DFT results

When monoclinic copper germanate (CuGeO3) in P2_1/c (300 K) is calculated with r²SCAN, the lattice thermal conductivity along the a axis is 11 W/m-K, the b-direction phonon thermal conductivity k_ph is 11 W/m-K and the κ_L,c is 14 W/m-K.